{"compound": "m-zirconium(IV) oxide", "system": "complex of a chlorine-on-oxygen substitution and a magnesium-on-zirconium substitution, charge 0, spin 1/2, on the O site with 3 Zr at a mean 2.09 Å, about C1 symmetry, nucleus: O with 2 Zr at 2.14 to 2.15 Å and 1 Mg at 2.33 Å, with the most spin", "method": "r2SCAN on HSE06 geometries", "remark": "this charge is never the stable one", "¹⁷O quadrupole coupling constant [MHz]": -12.2, "spin-up minus spin-down electron count in the atom's Voronoi cell [electrons]": 0.705}
{"compound": "a-InGaO (In:Ga = 1:2)", "system": "O atom (bonded to 1 In and 2 Ga at 1.77 to 2.08 Å), quenched, defect-free, sample ID 5", "method": "LAK on r2SCAN geometries", "remark": "such values missed their lab check; a learned potential made the glass", "¹⁷O C_Q [MHz]": 4.00}
{"compound": "zinc blende aluminium arsenide", "system": "zinc-on-aluminum substitution, lowest-energy configuration for each charge state", "method": "hybrid DFT (HSE06)", "remark": "not checked against measurements", "minimum principal component of the elastic dipole tensor for q = 0 (positive = expansive) [eV]": -3.8, "second-largest principal component of the elastic dipole tensor for charge state 0 (positive if the defect expands the lattice) [eV]": 2.5, "largest principal value of the elastic dipole tensor in charge state 0 (positive for lattice expansion) [eV]": 2.5}
{"compound": "hydroxylated α-Al2O3(0001) (15.3 bridging OH/nm²)", "system": "intact adsorbed EtCOOH, 0.73 nm⁻² coverage", "method": "r2SCAN on r2SCAN+rVV10 geometries", "adsorption-induced vacuum level shift ΔE_vac (relative to the surface without adsorbate) [eV]": 0.00}